Simulation summary

[r2SCAN+U+rVV10] TiSe₂O₅ (space group C2/c): electron effective mass = 1.30 m_e
[r2SCAN] Cu₈BaAs₄ (space group I4/m): permittivity at 633 nm (ε1) = 7.2, permittivity at 633 nm (ε2) = 14
[r2SCAN] Sr₅Ba₄ (space group I4/mmm): nearest neighbours (Sr–Sr) = 4.38 Å, nearest neighbours (Ba–Sr) = 4.39 Å
[r2SCAN] AgNi₃Hf₂ (space group P4mm): interband ε2 (3 eV) = 21, interband ε2 (5 eV) = 9.4
[r2SCAN] ordered Cd₀.₅Zn₀.₅O (space group P3m1): electron effective mass = 0.14 m_e
[r2SCAN] NaBe₂BO₃F₂ (space group C2): mean Bader charge (Na) = 0.92 e, mean Bader charge (Be) = 1.77 e, mean Bader charge (B) = 2.43 e, mean Bader charge (O) = -1.69 e, mean Bader charge (F) = -0.90 e
[r2SCAN] Zn₄La (space group I4/mmm): colour CIELAB (L*) = 81, colour CIELAB (a*) = 2, colour CIELAB (b*) = 0.00, colour CIELAB (C*) = 2
[r2SCAN] Pt₄Ac₂LiSi₃ (space group P4̄m2): electrons per atom (filled shells, Si 3p) = 2.8, band centre from the Fermi level (filled shells, Si 3p) = -3.69 eV